Calculated properties

Calculations on HfC [P63/mmc] with DFT-PBEsol yield an atomic volume of 15 Å^3/atom.
Calculations on CdZn₃Se₂Te₂ [No. 6] with PET-OMAD-S (machine-learned potential) yield an atomic volume of 27 Å^3/atom.